Mg2Pd3Sn (R-3m) | HSE06 | theoretical electronic band gap 0.00 eV